First-principles data

SbNO (space group I2$_1$2$_1$2$_1$), ε_[001] = -4.5%, uniaxial | HLE17 | direction-averaged hole mass m$_h$ (harmonic mean) 4.311 m₀
LaAlF6 (space group Fm-3m) | r²SCAN (remark: doubtful) | direction-averaged hole mass m$_h$ (harmonic mean) 5.808 m₀
Bi$_2$S$_2$Te (space group Immm) | rSCAN | direction-averaged hole mass m$_h$ (harmonic mean) 0.245 m₀
Kr (space group Fm-3m) | LDA (remark: doubtful) | direction-averaged hole mass m$_h$ (harmonic mean) 1.360 m₀
ScGaN$_2$ (space group P3m1), at a pressure of 3 GPa | mBJ (remark: doubtful) | direction-averaged hole mass m$_h$ (harmonic mean) 2.518 m₀
C$_{16}$H$_{14}$IN$_3$Te$_2$ (space group P1) | r2SCAN+rVV10 (remark: doubtful: the cell isn't fully relaxed) | direction-averaged hole mass m$_h$ (harmonic mean) 2.476 m₀
CaCu$_2$GeSe$_4$ (space group I$\bar{4}$) | SOGGA (remark: doubtful) | direction-averaged hole mass m$_h$ (harmonic mean) 0.351 m₀
Rb2CaMgSb2 (space group P-4m2), on the lattice of Rb2CaMgBi2 | vdW-DF3-opt2 (remark: doubtful) | direction-averaged hole mass m$_h$ (harmonic mean) 0.854 m₀